Calculated properties

compound  case  functional  remark  result
Si(110) surface with H termination  reaction H* + H* → H2(g) (recombinative desorption) at two top atoms that surface each other across a trough (Si-H and Ge-H), 1.25 nm² cell  transition-state theory on HSE06-D3(BJ)//r2SCAN+rVV10  r2SCAN+rVV10 missed its lab check on barriers  log10 k (k in s⁻¹) at 400 °C -1.1; log10 k (k in s⁻¹) at 600 °C 2.6; log10 k (k in s⁻¹) at 800 °C 4.9; log10 k (k in s⁻¹) at 1000 °C 6.4
germanium (100)-(2×1) whose dimers each hold one SH and one hydrogen, with all SH on the same side of the row  etch step (*Ge)2(*GeH)Ge(SH) + HF(g) + HF(g) → (*Ge)2(*GeH)GeF + HF(g) + H2S(g) (HF replacing SH, with a second HF as the proton's relay), at a site where one Ge atom starts bonded to S at 2.26, Ge at 2.45, Ge at 2.46, Ge at 2.50 Å, 1.28 nm² cell  transition-state theory on HSE06-D3(BJ)//r2SCAN+rVV10  r2SCAN+rVV10 missed its lab check on barriers; the products lie above the transition state  lg(k/s⁻¹) at 25 °C, reactant already adsorbed -3.3; lg(k/s⁻¹) at 250 °C, reactant already adsorbed 3.2; lg(k/s⁻¹) at 600 °C, reactant already adsorbed 6.7